Compound & Space group & System & Method & Result & experimental value \\
\hline
AlF3 & Pm-3m & - & DFT (PBE) & lowest zone-center optical phonon frequency (negative if imaginary) 216.6 cm^-1; ⟨ε_∞⟩ 1.901; mean long-wavelength refractive index 1.379; optical birefringence (extraordinary minus ordinary) 0.000 & AlF3 (R-3c): refractive index 1.376 \\
O6 Pb2 Sn1 Ti1 & P4/mmm & - & SevenNet-0 (machine-learned potential) & lowest zone-center optical phonon frequency (negative if imaginary) -230.1 cm^-1 & - \\
Ba2 La1 O6 Ta1 & Pmm2 & - & DFT (PBEsol) & lowest zone-center optical phonon frequency (negative if imaginary) 32.35 cm^-1; ⟨ε_∞⟩ 4.215; mean long-wavelength refractive index 2.053 & - \\
GaAl2Sb3 & P3m1 & at 3 GPa & DFT (PBEsol) & lowest zone-center optical phonon frequency (negative if imaginary) 39.70 cm^-1 & - \\
Ca1 O4 S1 & F-43m & +1% [111] uniaxial strain & DFT (PBE) & lowest zone-center optical phonon frequency (negative if imaginary) -31.89 cm^-1; ⟨ε_∞⟩ 1.833; mean long-wavelength refractive index 1.354; optical birefringence (extraordinary minus ordinary) 0.002 & unstrained Ca1 O4 S1 (anhydrite, Cmcm): electronic permittivity 2.5 (polycrystal, optical frequencies), refractive index 1.575 (at 589 nm, single listed index), size of the birefringence 0.044 (at 589 nm, gamma minus alpha) \\
O6 Ru1 Sn1 Sr2 & P4/mmm & - & MACE-MPA-0 (machine-learned potential) & lowest zone-center optical phonon frequency (negative if imaginary) -160.1 cm^-1 & - \\
Bi1 F4 In1 & Cmmm & - & RPBE & lowest zone-center optical phonon frequency (negative if imaginary) -45.03 cm^-1 & - \\
C & - & sheet, -1% uniaxial strain in its plane, at right angles to a shortest lattice vector & DFT (PBE) & lowest zone-center optical phonon frequency (negative if imaginary) 865.3 cm^-1 & - \\
Li1 O3 Ta1 & R-3c & -2.25% uniaxial deformation along [1-100], cell otherwise fixed & SevenNet-l3i5 (machine-learned potential) & lowest zone-center optical phonon frequency (negative if imaginary) -164.3 cm^-1 & - \\
wurtzite InAs & - & -1% [1-100] uniaxial strain & PET-OMAD-S (machine-learned potential) & lowest zone-center optical phonon frequency (negative if imaginary) 38.92 cm^-1 & - \\
1T-HfS2 & - & biaxial ε_∥ = -3%, (0001) plane & PBE+D3(BJ) & lowest zone-center optical phonon frequency (negative if imaginary) 153.4 cm^-1; ⟨ε_∞⟩ 10.35; mean long-wavelength refractive index 3.218 & unstrained HfS2 (CdI2 type, P-3m1): electronic permittivity 6.2 (in the basal plane, 298 K, infrared reflectance); unstrained HfS2 (P-3m1): refractive index 2.49 \\
zinc-blende GaAs & - & -4.5% [111] uniaxial strain & bond-order (force field) & lowest zone-center optical phonon frequency (negative if imaginary) 311.7 cm^-1 & - \\
ordered K0.5Li0.5Te & P6_3/mmc & under 2 GPa pressure & PET-OMAD-S (machine-learned potential) & lowest zone-center optical phonon frequency (negative if imaginary) -28.48 cm^-1 & - \\
ordered MoS1.5Se0.5 & P3m1 & +1% [11-20] uniaxial strain & PBE+D3(BJ) & lowest zone-center optical phonon frequency (negative if imaginary) 34.60 cm^-1 & - \\
B2 TiRu & Pm-3m & -2.4% biaxial strain in the (001) plane & PET-OMAD-S (machine-learned potential) & lowest zone-center optical phonon frequency (negative if imaginary) 232.5 cm^-1 & - \\
Ba1 Br1 N1 Sr1 & R3m & - & SevenNet-l3i5 (machine-learned potential) & lowest zone-center optical phonon frequency (negative if imaginary) 62.38 cm^-1 & - \\
Se2 Ta1 & - & ultrathin sheet, uniaxial strain ε_xx = +1.5%, x ∥ shortest lattice vector & MACE-MPA-0 (machine-learned potential) & lowest zone-center optical phonon frequency (negative if imaginary) 126.7 cm^-1 & - \\
BaFeSn2O6 & P4/mmm & - & MACE-MPA-0 (machine-learned potential) & lowest zone-center optical phonon frequency (negative if imaginary) -206.9 cm^-1 & - \\
Au5 Pd3 & P4mm & - & PET-OMat-S (machine-learned potential) & lowest zone-center optical phonon frequency (negative if imaginary) 33.43 cm^-1 & - \\
InGaNAs & R3m & - & SevenNet-l3i5 (machine-learned potential) & lowest zone-center optical phonon frequency (negative if imaginary) 66.52 cm^-1 & - \\
C2 Cr2 Mo1 Ti1 & P4mm & - & SevenNet-0 (machine-learned potential) & lowest zone-center optical phonon frequency (negative if imaginary) 107.2 cm^-1 & - \\
Ag1 Ga2 Li1 & Fm-3m & - & DFT (PBEsol) & lowest zone-center optical phonon frequency (negative if imaginary) 122.2 cm^-1 & - \\
Hf1 O6 Sr2 Zr1 & I4/m & - & MACE-MPA-0 (machine-learned potential) & lowest zone-center optical phonon frequency (negative if imaginary) -85.00 cm^-1 & - \\
Ba1 Pb1 Se6 Sn2 & P4/mmm & - & SevenNet-l3i5 (machine-learned potential) & lowest zone-center optical phonon frequency (negative if imaginary) -56.56 cm^-1 & - \\